Calculated properties

Rh substituting for Sn in SrSnO3 in Imma (25% Rh) was studied in PBEsol+SOC, where its net spin magnetization integrated over the cell equals 0.939 Bohr magnetons, its maximum site-projected spin moment equals 0.527 Bohr magnetons and its maximum absolute local orbital moment equals 0.127 Bohr magnetons.

The (010) surface of Ga2AlB2P5 in Cm (7.1 Å film) was studied in DFT (PBEsol), where its IP equals 5.42 eV.

Within DFT (r2SCAN), a neutral missing iron atom in rhombohedral CaLaFe₂O₆ in R32, #155 (40-atom cell) (remark: doubtful) is found to have a density of electronic states g(E) within roughly 0.4 eV on either side of the Fermi level of 0.141 states/eV per atom and a spin polarization near the Fermi level of 16.70 %.

Within TASK, tetragonal LaYO₂Te(100) in I4mm, #107 (4.0 Å film) is found to have an IP of 3.73 eV.